DFT results

compound	space group	functional	remark	result
MoCe4O10	R-3m	DFT-HSE06	-	theoretical minimum direct energy gap 1.56 eV
C14H20N2O3	C2	DFT-HSE06	-	theoretical minimum direct energy gap 4.90 eV; theoretical E_gap with SO coupling 4.85 eV
CrGa2InS6	C2/c	DFT-HSE06	-	theoretical minimum direct energy gap 2.08 eV
Ni2(m-dobdc) (C8H2Ni2O6)	-	DFT-HSE06	-	theoretical minimum direct energy gap 3.80 eV
TaU3Tl2O12	P-1	DFT-HSE06	-	theoretical minimum direct energy gap 2.88 eV
KBaOsO4	I4mm	DFT-HSE06	-	theoretical minimum direct energy gap 2.26 eV
V3Cr2TlS8	Cm	DFT-HSE06	-	theoretical minimum direct energy gap 1.80 eV; theoretical E_gap with SO coupling 1.59 eV
C2H8N8O6Sr	C2/c	DFT-HSE06	-	theoretical minimum direct energy gap 4.68 eV; theoretical E_gap with SO coupling 4.60 eV
MnCrVS4	Cm	DFT-HSE06	-	theoretical minimum direct energy gap 0.53 eV
strontium copper tungstate (Sr2CuWO6)	C2/m	DFT-HSE06	-	theoretical minimum direct energy gap 3.89 eV; theoretical E_gap with SO coupling 3.84 eV
AlRbCl4	Pnma	DFT-HSE06	-	theoretical minimum direct energy gap 6.86 eV; theoretical E_gap with SO coupling 6.86 eV
Cu3Fr3As2	R-3m	r²SCAN+rVV10	-	theoretical minimum direct energy gap 1.43 eV; theoretical E_gap with SO coupling 1.42 eV; theoretical min. direct gap (incl. SOC) 1.43 eV
Na2PdH2F8	C2/m	DFT-r2SCAN	-	theoretical minimum direct energy gap 2.53 eV
FeMgCuLaO6	Pc	DFT-HSE06	-	theoretical minimum direct energy gap 1.09 eV
Ba3Fe2WO9	P63mc	r²SCAN+U	-	theoretical minimum direct energy gap 2.68 eV; theoretical E_gap with SO coupling 2.66 eV
C30H30Er2N2O16	P-1	DFT-HSE06	4f levels left out	theoretical minimum direct energy gap 4.42 eV
VRbFrSe3	C2/m	DFT-HSE06	-	theoretical minimum direct energy gap 2.32 eV; theoretical E_gap with SO coupling 2.27 eV
NiTiSrAs2	I-4m2	DFT-HSE06	-	theoretical minimum direct energy gap 0.61 eV; theoretical E_gap with SO coupling 0.45 eV; theoretical min. direct gap (incl. SOC) 0.58 eV
CsAs2Se4	P-1	DFT-HSE06	-	theoretical minimum direct energy gap 2.14 eV; theoretical E_gap with SO coupling 1.93 eV
VCuK2Se4	Fddd	r²SCAN+rVV10	-	theoretical minimum direct energy gap 1.37 eV
CrLi2PoO6	R3	DFT-HSE06	-	theoretical minimum direct energy gap 2.58 eV; theoretical E_gap with SO coupling 2.37 eV; theoretical min. direct gap (incl. SOC) 2.50 eV
HfTh2Sr3P6	C2/m	DFT-HSE06	-	theoretical minimum direct energy gap 1.04 eV; theoretical E_gap with SO coupling 0.46 eV; theoretical min. direct gap (incl. SOC) 0.92 eV
TbNaS2	R-3m	DFT-HSE06	4f levels left out	theoretical minimum direct energy gap 4.03 eV
SrCuIrO6	C2	DFT-HSE06	-	theoretical minimum direct energy gap 1.72 eV